DFT results

Crystal	Symmetry	Case	Theory	Remark	Formation energy change ΔE_form of the defect in charge state 0 for a -1.5% hydrostatic change in cell volume [meV]	Formation energy change ΔE_form of the defect in charge state 0 for a +1.5% hydrostatic change in cell volume [meV]	ΔE_f at -2% biaxial strain in the (001) plane, lowest-energy defect orientation, q = 0 [meV]	ΔE_f at +2% biaxial strain in the (001) plane, lowest-energy defect orientation, q = 0 [meV]	ΔE_form (-1% strain, uniaxial stress ∥ [110], q = 0, most stable orientation) [meV]	ΔE_form (+1% strain, uniaxial stress ∥ [110], q = 0, most stable orientation) [meV]
zinc-blende AlAs	F-43m	Si on Al's site next to interstitial H, in its lowest form at each charge	HSE	not checked against measurements	-19	16	-24	24	-7	4